Computed values

Ag2Al2Ga4Mg3 (P-3m1, No. 164), (10-10) facet, 7.6 Å slab / GGA-PBEsol / vacuum work function: 4.35 eV